Calculated properties

formula	space group	theory	result
AlSH	P-6m2	r2SCAN meta-GGA	ρ_calc 3.014 g cm⁻³; mean nearest-neighbor separation 2.139 angstrom; unit-cell edge length a 3.319 angstrom; c-axis lattice parameter 3.467 angstrom; average of the 3 shortest interatomic distances from the Al site 1.916 angstrom
Mg2YCu2	I4/mmm	r2SCAN meta-GGA	ρ_calc 4.516 g cm⁻³; mean nearest-neighbor separation 2.646 angstrom; unit-cell edge length a 4.050 angstrom; c-axis lattice parameter 11.86 angstrom; average of the 5 shortest interatomic distances from the Cu site 2.632 angstrom
IrRhCu2	P4mm	r2SCAN meta-GGA	ρ_calc 13.65 g cm⁻³; mean nearest-neighbor separation 2.560 angstrom; unit-cell edge length a 2.700 angstrom; c-axis lattice parameter 7.044 angstrom; average of the 12 shortest interatomic distances from the Rh site 2.654 angstrom
HfCoZn	Cmcm	r2SCAN meta-GGA	ρ_calc 11.32 g cm⁻³; mean nearest-neighbor separation 2.550 angstrom; unit-cell edge length a 3.984 angstrom; b 8.872 angstrom; c-axis lattice parameter 5.027 angstrom; average of the 15 shortest interatomic distances from the Hf site 2.952 angstrom